Calculations on B5P3As2 (space group R3m, rhombohedral) ((0001) biaxial strain, ε = +1%) with PBEsol yield an electron effective mass m* of 0.33 m_e.
With PET-MAD-S 1.6 (machine-learned potential), we obtain for Mg4SSeTe2 (space group Cm, monoclinic) an E_f of -1.28 eV per atom.
With PBE, we obtain for WTiO4 (space group Cmmm, orthorhombic) (uniaxially strained by +2.4% along [100]) a mean atomic volume of 11.3 Å³ per atom.
With PBE, we obtain for β-yttrium pyrosilicate (space group C2/m, monoclinic) ((100) biaxial strain, ε = -1.6%) an energy relative to the unstrained structure of 4.410 meV atom⁻¹ and an average in-plane normal stress (+ tensile, − compressive) of -3.097 GPa.